Within LDA, Ta7Co6 in R-3m is found to have an average DOS within approximately ±0.4 eV of the Fermi level of 1.047 states/eV per atom.

Within SevenNet-0 (machine-learned potential), L12 SnNi<sub>3</sub> is found to have an E<sub>form</sub> of -0.2 eV atom⁻¹. Experiment gives SnNi3 (MgCd3 type, P63/mmc) a formation enthalpy of -24.6 kcal/mol (298 K).